Calculated properties

We ran HSE06-D3(BJ)//r2SCAN+rVV10 on the etch step (*Ge)GeF3 + HCl(g) → *GeH + GeClF3(g) (HCl breaking the last Ge-Ge back bond; once the site has reacted with 2 HF) on Ge(111), with one H on each top Ge atom (1.25 nm² cell) (remark: its k-points omit Γ, so the gap may be too wide) and found that its calculated electronic gap of the starting thin slab model, counting surface states is 1.85 eV, its energy of the highest occupied state of the initial slab, referenced to vacuum is -5.63 eV and its vacuum-aligned LUMO level of the starting slab is -3.78 eV.